Sn2ZrTiO6 (tin zirconium titanium oxide) [Pmm2, No. 25]
functional: DFT (LDA)
lowest q = 0 optical phonon frequency ν_opt (minus sign if imaginary): -68.79 1/cm

scheelite SrWO4 [I41/a], at 2 GPa
functional: PET-OMAD-S (machine-learned potential)
lowest q = 0 optical phonon frequency ν_opt (minus sign if imaginary): 62.10 1/cm

Sr3ZrTi2O9 (strontium zirconium titanium oxide) [P-3m1, No. 164]
functional: MACE-MPA-0+D3(BJ) (machine-learned potential)
lowest q = 0 optical phonon frequency ν_opt (minus sign if imaginary): -60.58 1/cm

cubic LiNbO3
functional: DFT-PBE
lowest q = 0 optical phonon frequency ν_opt (minus sign if imaginary): -249.2 1/cm
orientationally averaged electronic relative permittivity ε_r,∞: 6.165
experiment: LiNbO3 (R3c): electronic permittivity = 4.5 (single crystal, at 1060 nm, square of refractive index at 1.06 um)

cubic BaTiO3, -0.8% uniaxial deformation along [110]
functional: DFT-PBE
lowest q = 0 optical phonon frequency ν_opt (minus sign if imaginary): -254.8 1/cm

Cu2Ru2AsSb [P4mm, No. 99]
functional: PET-OMat-S (machine-learned potential)
lowest q = 0 optical phonon frequency ν_opt (minus sign if imaginary): 92.07 1/cm

CsScHf2O6 [P4/mmm]
functional: DFT-PBE
lowest q = 0 optical phonon frequency ν_opt (minus sign if imaginary): -263.7 1/cm

Al4P3As [R3m, No. 160]
functional: DFT-PBE
lowest q = 0 optical phonon frequency ν_opt (minus sign if imaginary): 70.21 1/cm

RuIr intermetallic [P4/mmm, No. 123], ε_biax = +2.25% in the (001) plane
functional: DFT-PBE
lowest q = 0 optical phonon frequency ν_opt (minus sign if imaginary): 138.7 1/cm

Y2O2Se [P-3m1, No. 164]
functional: DFT-PBEsol
lowest q = 0 optical phonon frequency ν_opt (minus sign if imaginary): 138.9 1/cm
orientationally averaged electronic relative permittivity ε_r,∞: 5.662

Ga5InN6 (gallium indium nitride) [R3, No. 146]
functional: GFN1-xTB (tight binding)
lowest q = 0 optical phonon frequency ν_opt (minus sign if imaginary): 86.91 1/cm

K2TaBiO6 (potassium tantalum bismuth oxide) [P4/mmm, No. 123]
functional: PET-OMat-S (machine-learned potential)
lowest q = 0 optical phonon frequency ν_opt (minus sign if imaginary): -181.7 1/cm

B2 NiAl, ε = -2.4% along [001], all other strain components zero
functional: DFT-PBE
lowest q = 0 optical phonon frequency ν_opt (minus sign if imaginary): 302.7 1/cm

Si2CGe [P-4m2, No. 115], ε_biax = -1% in the (001) plane
functional: PET-OMAD-S (machine-learned potential)
lowest q = 0 optical phonon frequency ν_opt (minus sign if imaginary): 164.3 1/cm

LiPd2Cu [Fm-3m]
functional: PET-OMAD-S (machine-learned potential)
lowest q = 0 optical phonon frequency ν_opt (minus sign if imaginary): 144.1 1/cm

RuCoAl2 intermetallic [P4/mmm, No. 123], ε_biax = -2.4% in the (001) plane, all other strains zero
functional: DFT-r2SCAN
lowest q = 0 optical phonon frequency ν_opt (minus sign if imaginary): 203.0 1/cm